Calculated properties

59.2TiO$_2$–22.5Nb$_2$O$_5$–18.3Bi$_2$O$_3$ glass (mol%) by r2SCAN+rVV10 (remark: a learned potential made the glass) → mass density (ρ) 5.617 g/cm³, Young's modulus 90.0 GPa, average coordination number of the cations 5.85, average bond length 2.069 angstrom, formation energy relative to the pure elements -2.73 eV atom⁻¹
B$_{0.59}$Al$_{0.35}$Y$_{0.06}$O$_{0.913}$N$_{0.391}$ glass by r2SCAN+rVV10 (remark: a learned potential made the glass) → mass density (ρ) 2.718 g/cm³, Young's modulus 108 GPa, average coordination number of the cations 3.77, average bond length 1.695 angstrom, formation energy relative to the pure elements -2.30 eV atom⁻¹
81ZnO–15.5Al$_2$O$_3$–3.6In$_2$O$_3$ glass (mol%) by r2SCAN+rVV10 (remark: a learned potential made the glass) → mass density (ρ) 4.878 g/cm³, Young's modulus 96.8 GPa, average coordination number of the cations 4.25, average bond length 1.945 angstrom, formation energy relative to the pure elements -2.05 eV atom⁻¹
Si$_{13}$Ge$_7$S$_{80}$ glass by a learned potential → mass density (ρ) 1.919 g/cm³, atom density 33.60 atoms/nm³, mean coordination number 2.411